First-principles data

* ZrSSe (P-3m1): optB88-vdW (remark: doubtful: it includes the strain energy of another functional's geometry) formation energy -1.6 eV/atom